First-principles data

| Crystal | Space group | Case | Theory | Remark | Result |
|---|---|---|---|---|---|
| Ir(111), with a quarter layer of O in fcc hollows (2×2) | - | C atom (in C10H10Co2O4; bonded to H, C and Co, and to Ir of the surface) of reacted dicobalt hexacarbonyl tert-butylacetylene (split into C10H10Co2O4 (on Ir), CO (on Ir and O) and CO2 (with O from the slab, with no bond to the surface)), coverage 0.98 per nm² | PBEsol ΔSCF on r2SCAN+rVV10 geometries | its lab check passed, but had no case like this; other products may be lower | Fermi-referenced C 1s XPS binding energy calibrated to a single measured peak 283.29 eV |
| amorphous Si$_{3}$N$_{4}$ with 4.3 NH$_{2}$ and 4.3 NH per 100 Å² of surface | - | reaction Ta(NtBu)(NMe2)3 → TaC10H27N4* (in which the surface's N-Si bond parts; Ta(NtBu)(NMe2)3 = (tert-butylimido)tris(dimethylamido)tantalum), 1.16 nm² cell | HSE06-D3(BJ)//r2SCAN+rVV10 | not checked against measurements; its edge-sharing tetrahedra may be unusually reactive; one patch of a glass that a learned potential made; other bonds change too; the slab has a lower form | reaction energy from the separated reactants to the adsorbed products -1.68 eV |
| sinoite (Si$_{2}$N$_{2}$O) | - | complex of B substituting for Si and the O vacancy (BSi–VO), charge +1, atom: Si with 3 N at 1.65 Å, 2.2 Å from the defect | r2SCAN | the vacancy's electrons may be shared out unevenly | ground-state partial charge on silicon from Bader analysis 2.95 e; shift in the QTAIM atomic charge of Si from its value in the defect-free crystal -0.18 e |
| Ru(0001) slab with a single S-for-Ru substitution at 2.1 Å depth | - | - | RPBE on rescaled rev-vdW-DF2 geometries | the same calculation in rev-vdW-DF2 missed its lab check on pure metals | S_Ru defect formation energy with chemical potentials from gas-phase H$_{2}$S minus H$_{2}$ for S and the elemental solid for Ru 2.28 eV; seg. energy (ref. like site at depth 4.2 Å, negative favors this site) -0.06 eV |
| amorphous organosilicate dielectric (SiCOH) with a CH$_{2}$ bridge fraction of 0.25 (model composition Si$_{32}$C$_{16}$O$_{48}$H$_{32}$) | - | reaction Si-C + H2O → Si-OH + H-C of one molecule with one Si-C bond, at one 1.87 Å bond picked as typical, with the attacked Si bonded to 2 O and 2 C, and the leaving C to 2 H and 2 Si at angles of 108°, 108° and 120° to the bond | r2SCAN+rVV10 | barely checked against measurements; the glass is a bond-switching model; probably about 0.2 eV too low, to judge by coupled cluster on molecules | TS energy (relative to the isolated molecule and bare glass) 1.82 eV; activation energy relative to the molecule's lowest-energy state next to the bond 2.25 eV |
| gaseous Ni(O2CH)2 | - | name: bis(formato)nickel | r2SCAN-D4//ωB97X-D3(BJ) | the singlet is spin-contaminated, so the true gap may differ much; a ground state's spin is unsure | singlet–triplet splitting ΔE$_{ST}$ (singlet minus triplet, no ZPE) 0.03 eV |
| the reaction H2* + Cl* → HCl* + H* on Si-terminated IrSi(011) (axes b < a < c) | - | - | rev-vdW-DF2 | - | stretched H–H distance of the dissociating bond in the transition state 1.14 Å; d$_{TS}$(H-Cl), forming bond 1.49 Å; absolute value of the transition-state imaginary frequency, frozen slab 533 cm-1; net charge on the adsorbate at the saddle point (Bader partitioning) -0.65 e; change in forward activation energy on including zero-point energy 0.00 eV |
| a free-standing (100) film of 2 cation layers cut from polar orthorhombic (Pca21) ZrO2 | - | polar axis c, bare | r2SCAN+rVV10 | not checked against measurements; the film left that phase as it relaxed, and what it became depends on the search | mean nearest-neighbor cation–anion distance in cation layer 1 from the surface (two-face average) 2.025 Å |
| the gas-phase reaction Hf(CH3O)3Cp + SiF(OH)(OSiH3)2 → Hf(OSiF(OSiH3)2)(CH3O)3 + CpH | - | second reactant: a molecular model of a silanol beside a fluoride; surface modeled: silica | PW6B95-D3(BJ)//ωB97X-D3(BJ) | not checked against measurements | ΔH‡(298 K) relative to separated reactants on the singlet surface 17.3 kJ mol⁻¹ |
| c-Si (Fd-3m) at a substitutional C doping level of 7.7×10²⁰ cm⁻³ (atomic fraction 1.56%) | - | periodic array of neutral dopants, at the undoped r2SCAN lattice | r2SCAN | - | ⟨Δa/a⟩ expected on full cell relaxation -0.622 %; lattice strain Δa/a$_{0}$ normalised by the number of dopant atoms per unit volume -8.02 Å3 |
| Al on W's site in a stack of monoclinic HfO2(010) between W(110) electrodes with 5.6 more O per nm² | - | in the electrode's outer plane at interface 1, at a site bonded to 1 O + 10 W, 9.4×10¹³ per cm² | r2SCAN | one site in one model; not checked against measurements | formation energy at the electrode's Fermi level (against fcc Al and bcc W) -0.85 eV |
| Zr(NEtMe)4 adsorbed on bare AlN(10-10) | - | coverage 0.59 per nm², intact | r2SCAN+rVV10 | partly dissociated, with a bond stretched by over 18% | surface preparation energy (distortion to the adsorption geometry) 1.95 eV; adsorbate contribution to the deformation energy 5.54 eV; ΔE$_{int}$ of the deformed adsorbate and slab -13.37 eV; non-local van der Waals contribution to the adsorption energy -1.34 eV |
| non-crystalline In-Ga oxide of metal composition In:Ga = 3:1 | - | O atom (bonded to 3 In and 1 Ga; 2.79 Å from the defect) at interstitial H (charge -1; as H on metal; nearest metals In at 1.8 Å, In at 1.9 Å, Ga at 2.8 Å, Ga at 3.0 Å and Ga at 3.7 Å) | HSE06 on r2SCAN geometries | such values missed their lab check; a learned potential made the glass; usually not the lowest form at this charge | ¹⁷O QCC (C_Q) 2.17 MHz |
| bare Cu(110) slab | - | reaction H2 → H* + H*, 1.08 nm² cell, gas at 10 Pa | transition-state theory on r2SCAN+rVV10 | this method missed its lab check on barriers; assumes that the H is carried off | log10 of the site-normalized net reaction rate in s⁻¹ at 150 °C, with competing channels neglected 0.2; log10 of the site-normalized net reaction rate in s⁻¹ at 250 °C, with competing channels neglected 0.8; log10 of the site-normalized net reaction rate in s⁻¹ at 350 °C, with competing channels neglected 1.2; log10 of the site-normalized net reaction rate in s⁻¹ at 450 °C, with competing channels neglected 1.5 |
| amorphous SiO2 with 4.1 Si-CH3 per nm² | - | reaction Ru(tmm)(CO)3 → RuC7H6O3(CH3)* (in which the surface's Si-C bond parts, with what it took from the surface in brackets; Ru(tmm)(CO)3 = tricarbonyl(trimethylenemethane)ruthenium), 1.45 nm² cell | ωB97M-V//r2SCAN+rVV10 | r2SCAN+rVV10 missed its lab check on barriers; may include the release of crowding strain; one patch of a glass that a learned potential made; the saddle may be that of another motion; the slab may have a lower form | E$_{a}$ from the adsorbed state 3.86 eV; transition-state energy referenced to the reactants at infinite separation 3.28 eV |
| diamond cubic Si | Fd-3m | Fe on Si's site | HSE06 | a further charge may be stable; this method missed its lab check | q$_{max}$ (stable charge states) 0.00 e; lowest stable net charge -1 e |
| Ge(110), with one H on each top Ge atom | - | etch step (*Ge)(*GeH)2GeH + HBr(g) → (*Ge)(*GeH)GeHBr + *GeH2 (HBr breaking the Ge-Ge chain bond), 1.36 nm² cell | r2SCAN+rVV10 | not checked against measurements | reactant adsorption energy (negative if bound) -0.16 eV; product energy relative to the separated reactants 0.26 eV |
| gaseous Ni(NH2)⁻ | - | triplet, anion of: amidonickel | ωB97X-D3(BJ) | a ground state's spin is unsure | zero-point vibrational energy 0.614 eV |
| amorphous HfO$_{2}$ with 6.7 OH/nm² | - | reaction OH* + Si(nBu)(OH)3 → C4H11O3Si* + H2O (Si(nBu)(OH)3 = butyltrihydroxysilane), 1.19 nm² cell | HSE06-D3(BJ)//r2SCAN+rVV10 | not checked against measurements; one patch of a glass that a learned potential made | reaction energy from the separated reactants to the adsorbed products -2.13 eV; ΔE$_{rxn}$ (separated reactants → separated products) -1.18 eV; energy cost of desorbing the volatile by-product 0.95 eV |
| H-passivated Si(110) | - | neutral Sb atom on Si's site, 1.25 nm² cell | HSE06-D3(BJ)//r2SCAN+rVV10 | r2SCAN+rVV10 missed its lab check; its electronic state is in doubt | segregation energy from the sixth atomic layer to the top atomic layer (negative if favourable) 0.57 eV; segregation energy from the sixth atomic layer to the second atomic layer (negative if favourable) 0.12 eV; segregation energy from the sixth atomic layer to the third atomic layer (negative if favourable) 0.03 eV; segregation energy from the sixth atomic layer to the fourth atomic layer (negative if favourable) 0.00 eV; segregation energy from the sixth atomic layer to the top atomic layer, with that site's H gone to the gas as ½ H2 (negative if favourable) -1.09 eV |
| one Co atom on free-standing pristine monolayer 1T-HfSe2 | - | at the transition state for passing through | r2SCAN+rVV10 | - | deformation energy, E$_{def}$, of the 2D sheet 1.95 eV |
| oxygen interstitial defect in amorphous In-Ga-Zn oxide of metal composition In:Ga:Zn = 2:1:3 | - | at a site where it rests at charge 0 as a peroxide ion, with O bonded to In at 2.09 Å, In at 2.19 Å, and O bonded to In at 2.20 Å, Zn at 2.24 Å | r2SCAN | a learned potential made the glass; not checked against measurements, and a related check on crystals missed; the RPA puts such levels lower in energy; one site in one model | E$_{c}$ − ε(0/2−) 0.81 eV |
| polar o-HfO$_{2}$ with 3.12% of the cations replaced by Mg and 1.56% of the O sites left vacant as compensation | - | (001) film at -2% biaxial strain, one quasi-random Hf31MgO63 cell | LDA | not checked against measurements | lattice parameter a 5.070 Å; lattice parameter b 4.876 Å; c-axis length 5.080 Å |
| gas-phase formation of MoO$_{2}$(SiHCl$_{2}$)Br and HBr from MoO$_{2}$Br$_{2}$ and SiH$_{2}$Cl$_{2}$ by silylation | - | - | ωB97M-V//ωB97X-D3(BJ) | not checked against measurements; a species has a lower, rearranged form | ΔH$_{r}$(T = 298 K) 114.9 kJ mol⁻¹; reaction Gibbs free energy (T = 100 °C, p = 1 bar) 119.0 kJ mol⁻¹; reaction Gibbs free energy (T = 200 °C, p = 1 bar) 121.0 kJ mol⁻¹; reaction Gibbs free energy (T = 300 °C, p = 1 bar) 122.9 kJ mol⁻¹; reaction Gibbs free energy (T = 400 °C, p = 1 bar) 124.9 kJ mol⁻¹ |